[r2SCAN+D3(BJ)] Bi₈SeS₅Te₆ (space group Pm): computed smallest direct gap = 0.523 eV
[PBEsol] LiHTe (space group Pmc21): lattice constant a = 6.777 Å, lattice constant b = 4.444 Å, lattice constant c = 8.883 Å, density = 3.365 g/cm³, mean distance to the nearest neighbour = 2.055 Å, shortest distance from Li to its first shell of neighbours = 2.795 Å
[PBEsol] MoRu5 (space group Cmmm), at 3 GPa: density of states within about 0.2 eV of the Fermi level = 1.071 states/eV per atom
[HSE06] Zn₆STe₅ (space group P3m1), (10-10)-plane biaxial strain: +3%: lattice constant c = 21.58 Å, density = 5.160 g/cm³, mean distance to the nearest neighbour = 2.589 Å, shortest distance from Zn to its first shell of neighbours = 2.390 Å, longest distance from Zn to its first shell of neighbours = 2.718 Å, strain normal to the (10-10) plane = -2.108 %
[PBEsol] HfIrSb (space group P4/nmm) (remark: doubtful): density of states within about 0.4 eV of the Fermi level = 0.353 states/eV per atom
[PBEsol] Cs₂USe₄ (space group I4/mmm): hole mass (harmonic mean over directions) = 0.602 m_e, shear modulus (Hill average) = 11.03 GPa, Young's modulus (Hill average) = 29.03 GPa, elastic constant C11 = 82.97 GPa, elastic constant C12 = 9.40 GPa
[WC] NaHgSe (space group C2/m) (remark: doubtful): mean electron mass = 0.21 m_e
[r2SCAN] Hf3Zr2In3 (space group Immm): bulk modulus = 106 GPa
[PBEsol+SOC] Be₅Fe (space group F-43m), in the ferromagnetic phase: net moment = 0.23 μB/atom
[MACE-MPA-0 (machine-learned potential)] HgNiC₄N₄S₄ (space group I-4): elastic constant C11 = 20.33 GPa, elastic constant C12 = -2.18 GPa, elastic constant C13 = 2.54 GPa, elastic constant C33 = 6.02 GPa, elastic constant C44 = -3.13 GPa
[HISS] orthorhombic Ti₃Sn, at a pressure of 4 GPa: computed band gap = 0.00 eV
[r2SCAN-L] Hf₄CuAl (space group P4/mmm) (remark: doubtful: it includes the strain energy of another functional's geometry): energy of formation = -0.20 eV/atom
[PBEsol] YFe₂CoC (space group P4/mmm): spin polarisation near the Fermi level = -45.24 %, largest spin moment on one atom = 0.872 μB
[HSE12] Rh₅CoAl₆ (space group Cmmm): volume = 12.7 Å³/atom
[HSE06] Bi₂Si₂O₇ (space group C2/m): mean electron mass = 0.73 m_e
[PBE0] Cs₃H₂F (space group Cmcm): computed band gap = 4.39 eV
[PBEsol] Zr₅Si₄ (space group R-3m), (0001)-plane biaxial strain: +0.75%: volume = 19.7 Å³/atom
[r2SCAN] CaInI3 (space group Cmcm): computed smallest direct gap = 3.298 eV
[LDA] C₁₄H₁₂N₂O₄ (space group P-1), at a pressure of 1.5 GPa (remark: doubtful: it relaxed to a cell whose proportions differ from the given one's by over 8%): hole mass (harmonic mean over directions) = 4.342 m_e
[r2SCAN] NbCu₂Co (space group P4/mmm) (remark: without LO-TO splitting): top optical phonon = 247 cm-1
[PET-OMat-S (machine-learned potential)] IrAg₂CuAl₄ (space group P3m1) (remark: without LO-TO splitting): top optical phonon = 363 cm-1
[r2SCAN] Li₈Hg (space group I4/mmm): volume = 18.5 Å³/atom
[PBEsol] In5AlAs4Sb2 (space group P3m1): volume = 29.3 Å³/atom
[SevenNet-0 (machine-learned potential)] InAl₃O₆ (space group C2/m): shear modulus (Hill average) = 74.11 GPa, Young's modulus (Hill average) = 188.7 GPa, Poisson's ratio (Hill average) = 0.273, longitudinal speed of sound in a polycrystal = 7.358 km/s, transverse speed of sound in a polycrystal = 4.112 km/s, elastic Debye temperature = 611.8 K